With HSE06, we obtain for V migration by the interstitial mechanism in LiTaO3 (space group R3c) (rhombohedral, charge +2, unpaired electrons: 3) a migration barrier (in all three dimensions) of 2.55 eV. Calculations on a (10-11)-oriented surface of CaBa2Te3 (space group P-3m1) (top layer half a plane of Te, then Ba, Te and Ca, from the bulk band edges) with HSE06 yield an ionization energy of 5.03 eV.